Computed values

[r2SCAN+rVV10] the 180° domain wall on (21-30) in wurtzite MgS, an IDB* with a kink every 2½ cells, whose step moves those kinks: mean bond length of Mg (inside a domain) = 2.445 Å, mean bond length of Mg (at the wall) = 2.443 Å, mean bond length of Mg (at the moving wall's transition state) = 2.439 Å